First-principles data

formula  symmetry  system  measured  theory  remark  result
wurtzite cadmium telluride(10-10) slab  P6_3mc, No. 186  7.9 Å thick layer  CdTe (F-43m): electron affinity = 4.28 eV (p-type)  r²SCAN+D4  -  CBM depth below vacuum 3.76 eV
copper sulfide Cu3S4  Fd-3m, No. 227  -  -  r2SCAN  -  N(E) within ~0.4 eV of EF 0.785 states/eV per atom
wurtzite AlN  P63mc  (11-20) surface, 4.7 Å film  bulk AlN (2H, P63mc): band gap = 6.2 eV (300 K)  HSE03  -  theoretical Eg^dir 2.951 eV
ruthenium niobium vanadium oxide Ru2NbVO8  Immm, No. 71  -  -  r2SCAN  doubtful  V/N 10.7 Å³/atom